First-principles data

Within r2SCAN, Ag₂HfS₃ in No. 64 is found to have a magnetic moment of 0.0 μB/atom.

Ca4OF6 in P42/nmc was studied in r2SCAN, where its formation energy per atom equals -4.0 eV per atom.

ZnGaAsS in No. 160 was studied in r2SCAN+rVV10, where its theoretical smallest direct gap equals 1.48 eV.

The (110) face of tetraphosphorus tetrasulfide (P₄S₄) in No. 14 was studied in r2SCAN+rVV10, where its specific surface energy equals 0.2 J/m2.

The (11-21) surface of beta-Nb2N in P-31m was studied in PBEsol, where its work function Φ equals 4.1 eV.

Within r2SCAN, Nb₁₆N in No. 123 (nonmagnetic calculation) is found to have a formation energy per atom of -0.1 eV per atom.

YScN₂ in No. 166 was studied in an optimally tuned hybrid with spin-orbit coupling, where its theoretical energy band gap equals 0.7 eV.

cesium hexafluorohafnate (Cs₂HfF₆) in No. 164 was studied in r2SCAN, where its G equals 12 GPa and its Young's modulus (Y) equals 32 GPa.

NaClO₄·2H₂O in No. 2 was studied in r2SCAN+rVV10, where its G equals 6 GPa and its Young's modulus (Y) equals 15 GPa.

InGeTe in No. 166 (orbitals: Ge In Te) was studied in the single-layer tool (HSE06, on r2SCAN+rVV10's structure), where its HSE06 energy gap of a single layer in vacuum equals 0.76 eV.

Within r2SCAN, Cu₄Hg₈AuGa₃S₁₆ in No. 82 is found to have a magnetic moment of 0.0 μB/atom.

Within HSE06, zirconium molybdate (ZrMo₂O₈) in No. 12 is found to have a theoretical energy band gap of 4.6 eV.

TaSbO₅ in No. 15 was studied in r2SCAN, where its magnetic moment equals 0.0 μB/atom.

ScNbN₂ in No. 166 was studied in r2SCAN, harmonic, where its r2SCAN-calculated lowest optical vibrational frequency at Γ (minus sign for imaginary modes) equals 185 1/cm, its maximum Γ-point phonon frequency ω_max (r²SCAN, no non-analytic term correction) equals 597 1/cm, its lowest wavenumber of the cell-doubling phonons calculated with r2SCAN (negative if imaginary) equals -69 1/cm, its r2SCAN most negative phonon frequency (0 if no imaginary modes) equals -171 1/cm and its r²SCAN maximum phonon frequency ω_max equals 597 1/cm.

Within PBE0, Sr₂₄Ca₇CdO₃₂ in No. 160 (nonmagnetic calculation) is found to have an atomic volume of 16 A^3/atom.

The (210) surface of Tm2Cu2Hg in P4/mbm was studied in r2SCAN, where its work function Φ equals 4.0 eV.